Calculated properties

Q: What does r²SCAN on HSE06 geometries give for substitutional Al complexed with substitutional Mg in cubic diamond (carbon) (charge 0, spin 1/2, about Cs symmetry, nucleus: C with 4 C at 1.51 to 1.55 Å, 1.51 Å from the atom with the most spin, mean of 2 alike) (remark: in a test radical the isotropic part was over 25% off the all-electron value)?
A: The isotropic ¹³C hyperfine coupling a is -7.84 MHz and the axial ¹³C hyperfine coupling b (A∥ = a + 2b) is 1.04 MHz.